Calculated properties

| formula | case | method | remark | CTL (+1/-1) relative to the o-HfO2 VBM [eV] |
|---|---|---|---|---|
| H interstitial near the o-HfO2(100)/a-SiO2 interface | 1.9 Å into the amorphous SiO2 from interface 1, bonded to 1 O at charge +1, bonded to 1 Si at charge -1 | HISS | one site in one model; its depth differs with its charge; the same calculation in HSE06 missed its lab check | 4.82 |